First-principles data

With LAK on r2SCAN geometries, we obtain for a Zn atom (bonded to 4 O; 2.57 Å from the defect) at an O vacancy holding two H (charge +2; as one H on metal and a hydroxyl; the missing O was bonded to 1 In and 3 Zn; nearest metals Zn at 1.9 Å, In at 1.9 Å, Zn at 2.0 Å, Zn at 3.1 Å and Zn at 3.2 Å) in a-InGaZnO4 at a low density of 4.75 g/cm³ (remark: such values missed their lab check; a learned potential made the glass) a C_Q(⁶⁷Zn) of 20.9 MHz.